Simulation summary

Ir₄Si₃ (space group #166) by r²SCAN → cell volume per atom 13.9 A^3/atom
(103)-oriented U₂PbO₂ surface (space group #139) by r²SCAN → surface formation energy 0.85 J m-2
Al₂LaN₃ (space group #36) by r2SCAN+rVV10 → pressure dependence of the mean index of refraction d⟨n⟩/dP 0.31 10⁻³ per GPa, stress-optical constant C_max 6.69 per TPa, highest AO figure of merit for longitudinal acoustic waves 1.65 10⁻¹⁵ s³/kg, maximum Brillouin figure of merit n⁷p²/(ρv) 208 10⁻⁹ m² s/kg
Zr₈ON₇ (space group #225) by r²SCAN → bulk modulus K 250 GPa
ZnMg₂F₆ (space group #65) by r²SCAN → electronic part of the relative permittivity at the r²SCAN level 2.10
CsAcSiO4 (space group P212121) by r²SCAN → cell volume per atom 16.2 A^3/atom
(121)-oriented AlYS₃ surface (space group #62) by r²SCAN → VBM depth below vacuum 6.21 eV
InTbBa₂Se₅ (space group #36) by r2SCAN+rVV10 → modulus of rigidity (G) 23 GPa, modulus of elasticity in tension 58 GPa